- amorphous SiO2 surface with an OH density of 4.1 nm⁻², Mo(CO)6 adsorbed on a full inhibitor layer of pivalic acid (bound by tBuCOOH + OH* → C5H9O2* + H2O; 2.8 per nm²), surface cell area 1.45 nm²: transition-state theory on r2SCAN+rVV10 (remark: not checked against measurements; one patch of a glass that a learned potential made; the slab has a lower form; with estimated vibrations) activation energy of non-dissociative desorption at 250 °C (Arrhenius) 0.44 eV, log10 of the frequency factor for molecular desorption in s⁻¹ at 250 °C 16.4, 150 °C rate constant for desorption as the intact molecule, as log10(k/s⁻¹) 11.2, 250 °C rate constant for desorption as the intact molecule, as log10(k/s⁻¹) 12.2, 350 °C rate constant for desorption as the intact molecule, as log10(k/s⁻¹) 12.9